Calculated properties

| Compound | Symmetry | Functional | Result |
|---|---|---|---|
| NaCu2VSe4 (sodium copper vanadium selenide) | P-42m, No. 111 | r2SCAN + spin-orbit coupling | valence-band spin-splitting energy 0.00 meV; conduction-electron spin splitting 0.00 meV |
| CuHPO4 | R-3, No. 148 | r2SCAN+U | dNN(H–O) 0.99 Å; dNN(P–O) 1.52 Å; dNN(Cu–O) 1.93 Å |
| PbZn(SO4)2 | R-3 | r²SCAN | CBM effective mass 0.97 mₑ |
| K2CuH2F8 | P2_1/c, No. 14 | r²SCAN | dE_g/dP -7.9 meV/GPa; theoretical volume deformation potential of the band gap aV 0.14 eV; theoretical rate of change of the minimum vertical gap with the natural logarithm of volume 0.09 eV; d ln M/d ln V 0.02; bulk modulus (K) 18.1 GPa |
| Ag2F5 (silver fluoride) | C2/m, No. 12 | HSE | maximum absolute site-projected moment within Ag spheres 0.56 μB |
| Ni2AlO4 (nickel aluminum oxide) | Imma, No. 74 | r2SCAN+U | ρλ figure of merit along the worst transport axis 86.7 ×10⁻¹⁶ Ω m²; transport spin polarization -100 % |
| MgRh2Al2 | P4/mbm | r²SCAN | ħω_p 5.23 eV; r.m.s. Fermi speed 7.45 ×10⁵ m/s; ρ·λ 14.0 ×10⁻¹⁶ Ω m²; min. plasma freq. 4.50 eV; largest principal plasma frequency 5.56 eV; product of resistivity and electron mean free path along the most favourable axis 13.1 ×10⁻¹⁶ Ω m² |
| CaSc2Zr3N6 | C2/m | r²SCAN | E_form -1.97 eV/atom |
| Ag2Te2Se3 | P-1 | r2SCAN+rVV10 | Ag 4d contribution to N(EF) in states per eV per Ag atom 0.075; Te 5s contribution to N(EF) in states per eV per Te atom 0.009; Te 5p contribution to N(EF) in states per eV per Te atom 0.56; Se 4p contribution to N(EF) in states per eV per Se atom 0.27 |
| Fr3Mg2F7 (francium magnesium fluoride) | I4/mmm, No. 139 | r²SCAN | in-plane electron effective mass m*ab 0.41 mₑ; effective mass of electrons along the crystallographic c axis 0.46 mₑ |
| intermetallic Zr6RhPt | R-3, No. 148 | r²SCAN | avg. Bader charge (Zr) 0.82 e; avg. Bader charge (Rh) -2.28 e; avg. Bader charge (Pt) -2.61 e |
| MgSc5S6 (magnesium scandium sulfide) | C2/m, No. 12 | r²SCAN | interband contribution to ε2 at 3 eV 0.52; interband contribution to ε2 at 5 eV 5.5 |
| Rb3Sc2CrS6 (rubidium scandium chromium sulfide) | C2/m, No. 12 | r²SCAN | dNN(Cr–S) 2.49 Å; dNN(Sc–S) 2.61 Å; dNN(Rb–S) 3.24 Å |
| Zr2Si2TeS | P4mm, No. 99 | r²SCAN | interband contribution to ε2 at 0.5 eV 65; interband contribution to ε2 at 0.75 eV 39; interband contribution to ε2 at 1 eV 18; interband contribution to ε2 at 1.25 eV 12; interband contribution to ε2 at 1.5 eV 12; interband contribution to ε2 at 2 eV 13 |
| Y3NiIn5 | P-62m | r²SCAN | Y 4d contribution to N(EF) in states per eV per Y atom 0.47; Ni 3d contribution to N(EF) in states per eV per Ni atom 0.19; In 5s contribution to N(EF) in states per eV per In atom 0.019; In 5p contribution to N(EF) in states per eV per In atom 0.15 |
| CsCuRu2O8 (cesium copper ruthenium oxide) | R-3, No. 148 | r2SCAN+U | magnetic polarization J 0.11 T; Fermi-level spin polarization 100 % |